Calculated properties

monoclinic La1 O7 Sc1 Si2 (C2)
functional: PBEsol
mean Sc-site bond distance (CN = 6): 2.115 angstrom

Pb2HfTiO6 (P4mm)
functional: PW91
atomic volume: 14 Å3/atom